With a mean-field microkinetic model on rev-vdW-DF2 (worse than guessing on published processes), we obtain for thermal ALD of CoSi on Co/Si-terminated CoSi(100) from CoH(PF3)4, then SiH3N(CH3)2 (doses: 10 Pa for 2 s then 100 Pa for 10 s, with 5 s purges) (remark: this model missed its lab check; growth from the precursor alone may be false; saturation is unsure, as dense layers rebuild the surface; no growth of CoSi, with solid C favoured; that may be false, as this functional puts deposition too far uphill) a net Co growth per cycle at 100 °C of 0.00 atoms/nm², a net Si growth per cycle at 100 °C of 0.00 atoms/nm², a net Co growth per cycle at 200 °C of 0.00 atoms/nm², a net Si growth per cycle at 200 °C of 0.00 atoms/nm², a net Co growth per cycle at 300 °C of 0.00 atoms/nm² and a net Si growth per cycle at 300 °C of 0.00 atoms/nm².

Calculations on H(i) in Mo3Si (Pm-3n) with r2SCAN meta-GGA (remark: not checked against measurements) yield an E_f − E_f,min for H sites, Mo-rich limit bounded by zero native defect formation energy of 0.00 eV, an E_f − E_f,min for H sites, Si-rich limit bounded by zero native defect formation energy of 0.00 eV and a formation energy above that of the most favorable H site, for chemical potentials at the middle of their allowed range of 0.00 eV.

With r²SCAN+rVV10, we obtain for the reaction HfCp(NMe2)3 → Hf(C5H5)(NMe2)2* + NMe2* (HfCp(NMe2)3 = (cyclopentadienyl)tris(dimethylamido)hafnium) on H/Ru(0001) (θ = 1 ML, fcc hollows) (A = 1.01 nm² per cell) (remark: not checked against measurements) an energy change of reaction from isolated reactants to adsorbed products of -0.02 eV.

Calculations on gaseous Co(OH)2 (name: dihydroxocobalt) with binary-encounter-Bethe (BEB) theory on Hartree-Fock orbitals with an ωB97M-V threshold (remark: not checked against measurements; Hartree-Fock's electronic state may differ from DFT's) yield a total cross section for ionization by electron impact at 10 eV of 0.00443 Å², a total cross section for ionization by electron impact at 12 eV of 0.0797 Å², a total cross section for ionization by electron impact at 15 eV of 0.596 Å², a total cross section for ionization by electron impact at 20 eV of 1.77 Å², a total cross section for ionization by electron impact at 30 eV of 3.72 Å² and a total cross section for ionization by electron impact at 50 eV of 5.65 Å².

Calculations on layered hexagonal AlN alloyed with La (25% of the cation sublattice), flat layers imposed (zero external stress, random alloy modelled by one Al36La12N48 SQS) with r²SCAN+rVV10 yield a V per cation of 25.00 Å³ and a c/a ratio of 1.335.

Calculations on La on Al's site in a stack of amorphous Al2O3 between TiN(001) electrodes with 5.2 more O per nm² (8.9 angstrom from the electrode's outer atomic plane at interface no. 2, inside non-crystalline Al2O3, bonding partners 4 O, 8.6×10¹³ per square centimetre) with r2SCAN meta-GGA (remark: one site in one model; includes another atom's leaving its site) yield a charge state at the electrode Fermi level of 0.00 e, an electron transfer to the electrode from the defect (QTAIM/Bader), number of electrons of 0.08, a Bader charge on La of 2.13 e and a distance from the La atom to its nearest bonded neighbour, O of 2.19 Å.

Calculations on Mo(i) in monoclinic HfO2 with G0W0@r²SCAN + r²SCAN relaxation energies (remark: a lower state may be missing; less sure for a partly filled d or f shell; the host's gap may be too narrow; not converged with the cell's size; not checked against measurements) yield an E(0/1+) - E_VBM of 4.42 eV.

With r²SCAN+rVV10, we obtain for SnCl4/Si(100)-p(2×2), clean surface with buckled dimers (intact molecule, surface coverage 0.85 nm^-2) (remark: partly dissociated, with a bond stretched by over 18%; at best metastable, as a reacted form is lower in r2SCAN+rVV10) a shortest Cl-Si bond length between adsorbate and surface of 2.16 Å and a largest Δr(Sn–Cl) upon adsorption of 0.606 Å.

Calculations on a free-standing (111) slab, 3.03 nm thick, of IrAl (Pm-3m) (35 atomic planes, both outermost planes Al, [10-1] transport at 300 K, from projections onto atom-centered spheres) with r2SCAN meta-GGA yield a fraction of the ballistic conductance carried by layer 25 from the top (Al) of 0.2 %, a fraction of the ballistic conductance carried by layer 26 from the top (Ir) of 4.2 %, a fraction of the ballistic conductance carried by layer 27 from the top (Al) of 0.2 %, a fraction of the ballistic conductance carried by layer 28 from the top (Ir) of 4.7 %, a fraction of the ballistic conductance carried by layer 29 from the top (Al) of 0.3 % and a fraction of the ballistic conductance carried by layer 30 from the top (Ir) of 5.1 %.

With RPBE//r²SCAN+rVV10, we obtain for the reaction SiHCl3(g) → SiHCl2* + Cl* (dissociative adsorption) at two bonded surface atoms (bare Ge and bare Ge) on H-terminated Si(110) except at the reaction site (A = 1.25 nm² per surface cell) (remark: r2SCAN+rVV10 missed its lab check on barriers) an activation energy with respect to the adsorbed reactant of 0.65 eV, a relative energy of the transition state (zero = separated reactants) of 0.88 eV, an energy barrier of the reverse step of 1.33 eV and a maximum uphill energy along the reaction pathway, from any state to any later one of 0.88 eV.

Calculations on an O vacancy near the interface of amorphous Al2O3 on amorphous InGa3Zn2O8 (1.2 Å into the amorphous Al2O3 from interface 1, at a site bonded to 2 Al + 1 Ga) with TASK (remark: one site in one model; a metastable level in HSE06; includes a wider rearrangement of the stack; not converged with the cell's size; the same calculation in HSE06 missed its lab check) yield a thermodynamic transition level ε(+1/0) relative to the valence band maximum of amorphous InGa3Zn2O8 of 1.98 eV.

With LAK, we obtain for Lu4C7 (P21/c) (r²SCAN meta-GGA geometry, axes labelled b, c, a from longest to shortest) (remark: its Fermi surface is small, so slight doping could change this greatly; it has a gap, or nearly one, in some functional, so may be no metal) a ρλ product (constant mean free path, from the direction-averaged conductivity) of 626 ×10⁻¹⁶ Ω m².

Calculations on H(i) in cubic InP (F-43m) (charge -1, atom: P with 4 In at 2.53 to 2.56 Å, 3.0 Å from the defect) with PBEsol ΔSCF on r²SCAN geometries (remark: such values missed their lab check, which had only other elements; one k-point can split like atoms by about 0.3 eV) yield a P 2p core-level shift relative to the perfect crystal of -0.40 eV.

With PBE0-D3(BJ) on r²SCAN+rVV10 geometries, we obtain for the reaction Al-O + H2O → Al-OH + H-O of one molecule with one Al-O bond in Al3O3N in non-crystalline form (for one typical Al–O bond of length 1.72 Å, Al bound to 3 O and 1 N, departing O bound to 3 Al, Al–O–Al angles of 109° and 144° to this bond) (remark: a learned potential made the glass) a calculated electronic gap of the cell at k = 0 before the gas molecule enters of 5.47 eV and a calculated cell bandgap at the Γ point with the molecule adjacent, prior to reaction of 5.53 eV.

With HSE06 on r²SCAN geometries, we obtain for an O atom (bonded to 2 In and 1 Ga; 3.00 Å from the defect) at interstitial H (charge -1; as H on metal; nearest metals Zn at 1.6 Å, Zn at 2.6 Å, Ga at 2.7 Å, Zn at 3.1 Å and In at 3.1 Å) in amorphous InGaZnO4 with a low mass density of 5.24 g cm⁻³ (remark: such values missed their lab check; a learned potential made the glass; usually not the lowest form at this charge) a ¹⁷O quadrupole coupling C_Q (eQV_zz/h) of 5.78 MHz.

With r²SCAN+rVV10, we obtain for CF2(ads) on clean Rh(111) (intact molecule, surface coverage 1.01 nm^-2) a shortest C-Rh bond length between adsorbate and surface of 2.01 Å and a largest Δr(C–F) upon adsorption of 0.053 Å.